PBEsol ΔSCF on r²SCAN+rVV10 geometries run on Si(111):H with a single H on every topmost Si atom, surface Si atom (bonded to H and 3 Si; 0.9 Å below the adsorbate-free surface's top heavy atom) beside reacted SOCl2 (split into ClOS (on Si) and Cl (on Si)), adsorbed at an areal density of 0.87/nm² (remark: its lab check passed, but had no case like this; other products may be lower) finished: core-level Si 2p3/2 binding energy (from the vacuum level of the adsorbate-free surface, calibrated to one measured line) = 104.17 eV, core-level Si 2p3/2 binding-energy shift (relative to the substrate's own line) = 0.05 eV
PBEsol ΔSCF on r²SCAN+rVV10 geometries run on α-cristobalite SiO2(101) with 2.4 OSiMe3 and 2.4 OH per nm², surface Si atom (bonded to O and 2 C, and to C of the adsorbate; 1.3 Å below the adsorbate-free surface's top heavy atom) beside reacted NiCp2 (turned into C11H13Ni (with CH3 from the slab, on Si)), coverage 0.61 per nm² (remark: its lab check passed, but had no case like this; one of several forms of this termination; other products may be lower) finished: core-level Si 2p3/2 binding energy (from the vacuum level of the adsorbate-free surface, calibrated to one measured line) = 105.30 eV, core-level Si 2p3/2 binding-energy shift (relative to the substrate's own line) = -2.28 eV
r²SCAN ΔSCF on r²SCAN+rVV10 geometries run on bare β-Si3N4(0001), surface Si atom (bonded to 3 N, and to C of the adsorbate; 0.2 Å below the adsorbate-free surface's top heavy atom) beside intact adsorbed dicobalt hexacarbonyl tert-butylacetylene, coverage 0.67 per nm² (remark: its lab check passed, but had no case like this; the surface is metastable, as it has a lower form; partly dissociated, with a bond stretched by over 18%; at best metastable, as a reacted form is lower; a bond of the surface opens) finished: core-level Si 2p3/2 binding energy (from the vacuum level of the adsorbate-free surface, calibrated to one measured line) = 106.53 eV, core-level Si 2p3/2 binding-energy shift (relative to the substrate's own line) = -0.28 eV, initial-state part of the Si 2p3/2 shift (relative to the substrate's own line) = -0.12 eV, final-state (screening) part of the Si 2p3/2 shift (relative to the substrate's own line) = -0.16 eV
r²SCAN ΔSCF on r²SCAN+rVV10 geometries run on Si0.5Ge0.5(100), with OH on each dimer's Si and H on its Ge, on alternate sides of the row, surface Si atom (bonded to O, Si and Ge, and to C of the adsorbate; 1.5 Å below the adsorbate-free surface's top heavy atom) beside reacted CO (inserted into a surface Ge-Si bond), coverage 0.82 per nm² (remark: one random arrangement of the alloy; other products may be lower) finished: core-level Si 2p3/2 binding energy (from the vacuum level of the adsorbate-free surface, calibrated to one measured line) = 104.49 eV, core-level Si 2p3/2 binding-energy shift (relative to the substrate's own line) = 0.85 eV, initial-state part of the Si 2p3/2 shift (relative to the substrate's own line) = 0.32 eV, final-state (screening) part of the Si 2p3/2 shift (relative to the substrate's own line) = 0.53 eV